r²SCAN+rVV10 predicts that the reaction SiH3Cl(g) → SiH2Cl* + H* (dissociative adsorption) at two neighbouring rebonded atoms at a step's foot (bare Si and bare Si) on otherwise H-saturated Si(001)(2×1) containing rebonded SB steps (4.73 nm² cell) (remark: not checked against measurements) has an adsorption energy prior to reaction, negative for binding of -0.31 eV and a reaction energy relative to the separated reactants of -2.57 eV.